Computed values

interstitial H in amorphous SnO2 (mean over sites) was studied in r2SCAN meta-GGA (remark: a learned potential made the glass; not checked against measurements; some of its traps are shallow in r2SCAN, and may ionise in a larger cell), where its energy of a hydroxyl with two nearby trapped electrons relative to the hydride in charge state -1 equals -1.22 eV.
hydrogen interstitial (H_i) in amorphous In-Ge oxide with In:Ge = 5:1 (average over sites) was studied in DD-PBE0 (remark: a learned potential made the glass; not checked against measurements; some of its traps are shallow in r2SCAN, and may ionise in a larger cell), where its energy of a hydroxyl with two nearby trapped electrons relative to the hydride in charge state -1 equals -0.69 eV.
Within DD-PBE0, hydrogen interstitial (H_i) in amorphous In-Hf oxide with In:Hf = 5:1 (average over sites) (remark: a learned potential made the glass; not checked against measurements; some of its traps are shallow in r2SCAN, and may ionise in a larger cell) is found to have an energy of a hydroxyl with two nearby trapped electrons relative to the hydride in charge state -1 of -0.45 eV.